Simulation summary

When Ruddlesden-Popper Ba4Zr3O10 ((001) film at +2% biaxial strain, space group Cmce) is calculated with DD-PBE0 on r2SCAN+rVV10 geometries (remark: not checked against measurements), the calculated VBM–CBM gap is 4.95 eV.
We ran HSE06 on r2SCAN+rVV10 geometries on a GaSe-type Ga$_2$SeTe bilayer in AbbA BaaB stacking with the layers facing each other through their Te planes, each layer Te-Ga-Ga-Se from the interface outward (sites lettered from the bottom, anions in capitals) (remark: not checked against measurements) and found that its calculated VBM–CBM gap is 1.88 eV.
We ran HSE06 on r2SCAN+rVV10 geometries on polar orthorhombic (Pca21) ZrO$_2$ with Nd on 6.25% of the cation sites and compensating vacancies on 1.56% of the O sites ((001) film at +2% biaxial strain, one quasi-random Zr30Nd2O63 cell, uniform polarization reversal with oxygen crossing the cation planes, through Pbcm) (remark: 4f levels left out) and found that its calculated VBM–CBM gap (at the transition state) is 4.55 eV.
When B/Y co-substituted AlN in the layered hexagonal phase, kept flat, with cation-site fractions of 8.33% and 8.33%, respectively (stress-free, one quasi-random Al40B4Y4N48 cell) is calculated with r2SCAN+rVV10 (remark: the same calculation in HSE06 missed its lab check), the calculated VBM–CBM gap (counting any defect levels) is 3.13 eV.
When the antipolar Pbca phase of HfO$_2$ with 6.25% cation-site La and 3.12% anion-site H substitution (stress-free, one quasi-random Hf30La2O62H2 cell) is calculated with r²SCAN (remark: not checked against measurements), the calculated VBM–CBM gap (counting any defect levels) is 4.59 eV.
When polar orthorhombic (Pca21) HfO$_2$ with Gd on 6.25% of the cation sites and compensating vacancies on 1.56% of the O sites ((111) film at +1% biaxial strain, one quasi-random Hf30Gd2O63 cell, lowest unconstrained path found for polarization reversal in 32 formula units) is calculated with HSE06 on r2SCAN+rVV10 geometries (remark: the saddle is unconfirmed; 4f levels left out), the calculated VBM–CBM gap (at the transition state) is 5.53 eV.
We ran HSE06 on r2SCAN+rVV10 geometries on non-polar orthorhombic (Pbcn) HfO2 with La on 12.5% of the cation sites and compensating vacancies on 3.12% of the O sites, with the dopants filling adjacent cation planes in turn, normal to the polar phase's b axis (stress-free, Hf28La4O62 cell) (remark: not checked against measurements) and found that its calculated VBM–CBM gap (counting any defect levels) is 5.36 eV.
When In+Y co-substituted rocksalt AlN (cation-site fractions: 16.7% In, 16.7% Y) (stress-free, one quasi-random Al32In8Y8N48 cell) is calculated with HSE06 on r2SCAN+rVV10 geometries (remark: this method missed its lab check), the calculated VBM–CBM gap (counting any defect levels) is 3.60 eV.
When Ca/Zr co-substituted AlN in the layered hexagonal phase, kept flat, with cation-site fractions of 8.33% and 8.33%, respectively (clamped to the wurtzite phase's (0001) plane at +3% biaxial strain, one quasi-random Al40Ca4Zr4N48 cell) is calculated with LDA (remark: the same calculation in HSE06 missed its lab check), the calculated VBM–CBM gap (counting any defect levels) is 1.52 eV.
We ran HSE06 on r2SCAN+rVV10 geometries on wurtzite AlN with Mg on 12.5% of the cation sites and compensating vacancies on 4.17% of the N sites (stress-free, one quasi-random Al42Mg6N46 cell, uniform polarization reversal through the layered hexagonal structure) and found that its calculated VBM–CBM gap (at the transition state) is 0.96 eV.
When polar orthorhombic (Pca21) HfO$_2$ with Ba on 6.25% of the cation sites and compensating vacancies on 3.12% of the O sites (clamped to the polar phase's (001) plane at +2% biaxial strain, in its own lowest orientation, one quasi-random Hf30Ba2O62 cell) is calculated with HSE06 on r2SCAN+rVV10 geometries (remark: not checked against measurements), the calculated VBM–CBM gap (counting any defect levels) is 5.46 eV.
When h-BN-like ZnS with 33.3% Cd substitution on the cation sublattice, layers constrained to be planar (stress-free, one quasi-random Zn32Cd16S48 cell) is calculated with HSE06 on r2SCAN+rVV10 geometries (remark: this method missed its lab check), the calculated VBM–CBM gap (counting any defect levels) is 2.53 eV.